Calculated properties

## NbCoSn [F-43m]
r²SCAN results
shear modulus: 86 GPa
Young's modulus E: 220 GPa

## tetragonal Lu1 Nb1 Si1 [P4/nmm, #129]
r²SCAN results
formation energy from the elements: -0.70 eV/atom

## KTl3Se2 [C2/m]
r2SCANh results
cell volume per atom: 33.4 Å^3/atom

## orthorhombic K1 Te6 Zr2 [Immm, #71]
r2SCAN+rVV10 results
formation energy from the elements: -0.96 eV/atom

## monoclinic Ga1 Rh4 Si3 [Pm, #6]
r²SCAN results
charge-current spin polarization Pj (majority spin positive): 0.00 %
minimum plasma energy ħω_p over all directions: 2.10 eV
ħω_p (largest principal component): 3.46 eV
ρλ product: 24.6 10⁻¹⁶ Ω m²
ρ × λ (best axis): 16.8 10⁻¹⁶ Ω m²
ρ0λ along the worst transport axis: 34.7 10⁻¹⁶ Ω m²

## wolframite indium orthotantalate [P2/c, #13]
r²SCAN results
electronic contribution to the dielectric constant: 4.50
wavenumber of the lowest optical phonon at the Γ point: 108 cm-1
highest phonon frequency at Γ with the non-analytical term correction: 817 cm-1

## orthorhombic Ni1 P1 Ta1 [Pnma, #62]
r²SCAN results
shear modulus: 106 GPa
Young's modulus E: 277 GPa

## monoclinic Cu1 Sr2 Zn2 [C2/m, #12]
r2SCAN+rVV10 results
cell volume per atom: 26.1 Å^3/atom